Simulation summary

ScAgP$_2$S$_6$ [P-31c], 2D sheet, 1 layer by rev-vdW-DF2 -> ionization potential 6.38 eV
tetragonal scheelite bismuth orthovanadate [I4$_1$/a], Ge$_{Bi}$ defect, 1 in 4 by DFT-PBEsol -> energy of substitution 1.76 eV
MoIr$_3$(111) surface [Pm-3m], 6.7 Å film by DFT-PBEsol -> density of states N(E) averaged over approximately E$_F$ ± 0.2 eV 0.690 states/eV per atom
BiSbSeTe$_2$ [P2/m], 2D sheet, 2 layers by r²SCAN+D3(BJ) -> calculated lowest direct band-gap energy E$_{dir}$ 0.706 eV
PbS (lead sulphide) [P6$_3$mc], (10-10) surface, 3.6 Å film by DFT-PBE -> ionization potential 4.24 eV [lab value: PbS (Fm-3m): ionisation energy 5 eV (photoemission threshold)]
HfSiC$_2$ [P6$_3$mc] by HSE06@PBE -> calculated lowest direct band-gap energy E$_{dir}$ 1.845 eV
HfSSe [Cm], 2D sheet, 2 layers by PBE+D3(BJ) (remark: doubtful) -> electron effective mass m* 0.38 m0
Cs4HgCdTe2 [R-3m], under -2% of biaxial strain in the (0001) plane ({111} on the underlying cubic axes) by DFT-PBE -> lattice parameter along the a axis 6.330 Å, cell length c 31.90 Å